First-principles data

Crystal; Space group; System; Method; Remark; Maximum zone-center phonon frequency (no LO-TO splitting) [1/cm]
MgScCu₄; F-43m; +2% strain applied along the [111] axis; SevenNet-l3i5 (machine-learned potential); without LO-TO splitting; 301
Ba₄Cd₂BiAsSb₂; Pm; -; PET-MAD-S 1.6 (machine-learned potential); without LO-TO splitting; 162
ordered Zr₂Ge₀.₅Si₀.₅; I422; ε_biax = -4.5% in the (100) plane, all other strains zero; HSE06 hybrid DFT; without LO-TO splitting; 373
AgZn2GaSe4; I-42m; +2.4% uniaxial strain along [110], other dimensions held; HSE06 hybrid DFT; without LO-TO splitting; 242
LiTiPtGa; F-43m; -; DFT (PBEsol); without LO-TO splitting; 421
Ag₂CdGeS₄; I-42m; with the lattice vectors of Ag₂CdSnS₄; DFT (PBEsol); without LO-TO splitting; 333
PbSnSSe; P2/m; ε_biax = -1.6% in the (010) plane; MACE-MPA-0 (machine-learned potential); without LO-TO splitting; 203
CoCu₈; I4/mmm; -; PET-OMat-S (machine-learned potential); without LO-TO splitting; 229